{"formula": "c-Zr3N4", "case": "(110) biaxial strain, ε = -0.5%", "xc": "DD-RSH-CAM", "calculated band gap [eV]": 1.5, "experiment": "unstrained Zr3N4 (cubic (c-Zr3N4), I-43d): band gap 1.6 eV"}